DFT results

Q: What does HSE06 + one-dimensional multiphonon theory give for C replacing O (CO) in α-quartz SiO2 (net spin moment: 1 μB for charge +1, 2 μB for charge 0, metastable defect configuration for charge +1) (remark: one charge is never the lowest (negative U); such values missed their lab check badly, and real capture can be far faster)?
A: The direct MPE hole capture cross section at room temperature (initial charge 0) is 1.8e-16 cm², the direct MPE hole capture cross section at 150 K (initial charge 0) is 2.4e-16 cm², the direct MPE hole capture cross section at 450 K (initial charge 0) is 1.6e-16 cm², the direct multiphonon rate coefficient for hole capture at room temperature into the defect with initial charge q = 0 is 1e-09 cm³/s and the E_a of the hole-capture cross-section σ_p(T) around 300 K (initial charge state q = 0) is -0.01 eV.

Task: estimate the LAK on r²SCAN geometries result for an O atom (bonded to 1 Ga and 2 Zn; 3.01 Å from the defect) at an O vacancy holding two H (charge 0; as two H on metals; the missing O was bonded to 1 In, 1 Ga and 1 Zn; nearest metals Ga at 1.8 Å, Zn at 2.2 Å, In at 2.3 Å, Zn at 2.8 Å and Ga at 3.6 Å) in amorphous InGaZnO4 (remark: such values missed their lab check; a learned potential made the glass; includes a lasting rearrangement of the glass).
Answer: ¹⁷O QCC (C_Q) 4.22 MHz